First-principles data

GaIn₄AlTe₃Se₃, two-dimensional crystal, under an in-plane biaxial strain of -1.5%; rSCAN (remark: doubtful); VBM depth below vacuum 5.8 eV
ScAsSe2Te, sheet; HSE06+D3(BJ) (remark: doubtful); VBM depth below vacuum 4.7 eV
platinum disulphide, two-dimensional crystal, under an in-plane biaxial strain of +4.8%; DFT (LDA); VBM depth below vacuum 6.4 eV
tungsten(IV) sulfide, two-dimensional crystal, under an in-plane biaxial strain of +1%; DFT-PBEsol; VBM depth below vacuum 5.8 eV
SnHfS₂Se₂, two-dimensional crystal; HSE03 (remark: doubtful: this k-mesh is coarse for a metal); VBM depth below vacuum 6.6 eV
Hf4Se3S5, sheet, -2.4% biaxial strain in its plane; DFT-PBEsol; VBM depth below vacuum 5.6 eV
BiSb₃Se₆, two-dimensional crystal; DFT (LDA); VBM depth below vacuum 5.7 eV
ZnCl2, sheet; PBE+U; VBM depth below vacuum 8.0 eV
Sb2Te3, sheet; HSE06@PBE; VBM depth below vacuum 5.2 eV
TiSSe, two-dimensional crystal; DFT-HSE06; VBM depth below vacuum 6.9 eV
aurous chloride, two-dimensional crystal, at the lattice parameters of AuBr; DFT (LDA); VBM depth below vacuum 5.6 eV
germanium(II) sulfide, two-dimensional crystal, under an in-plane biaxial strain of +0.75%; PBE+D3(BJ); VBM depth below vacuum 4.9 eV
GaAsP₂, two-dimensional crystal, -0.75% uniaxial strain along the shortest lattice vector; HSE06@PBE (remark: doubtful); VBM depth below vacuum 5.9 eV
MgZnBr4, sheet; DFT-PBE; VBM depth below vacuum 7.2 eV
HfPtSSe3, sheet, +1% biaxial strain in its plane; DFT-PBEsol (remark: doubtful); VBM depth below vacuum 5.5 eV
Sn₃SrO₄, two-dimensional crystal; HSE06@PBE (remark: doubtful); VBM depth below vacuum 3.9 eV